{"compound": "tetragonal Rh3PtZn4", "space_group": "No. 123", "method": "r2SCAN", "shear modulus [GPa]": 81.4, "Young's modulus [GPa]": 215, "Poisson ratio": 0.32, "density [g/cm³]": 11.8, "hydrostatic bulk modulus [GPa]": 198, "universal anisotropy index": 0.71}